Compound, Symmetry, Functional, Result
rhombohedral K6Na2MnW6O24·12H2O, R-3m, r2SCAN+U shifted to the HSE06 gap, long-wavelength index of refraction 1.73; ε_∞ 2.99; refractive index at 589 nm 1.76; Δn (long-wavelength limit) 0.002; optical anisotropy Δn (589 nm) 0.009; Abbe number 29
cubic Mn(NO3)2, Pa-3, r2SCAN+U shifted to the HSE06 gap, long-wavelength index of refraction 1.66; ε_∞ 2.76; refractive index at 589 nm 1.69; Abbe number 35; direct absorption onset at α = 1 μm⁻¹ 4.68 eV; calculated excess of the optical onset over the energy gap 0.25 eV
triclinic C6H10N8O5, P-1, r2SCAN+rVV10 shifted to the HSE06 gap, long-wavelength index of refraction 1.72; ε_∞ 2.97; refractive index at 589 nm 1.75; Δn (long-wavelength limit) 0.369; optical anisotropy Δn (589 nm) 0.406; Abbe number 31
BaRh2Si9, C2/c, r2SCAN shifted to the HSE06 gap, long-wavelength index of refraction 5.06; ε_∞ 25.6; refractive index at 589 nm 5.54; Δn (long-wavelength limit) 0.767; optical anisotropy Δn (589 nm) 1.093; direct absorption onset at α = 1 μm⁻¹ 0.70 eV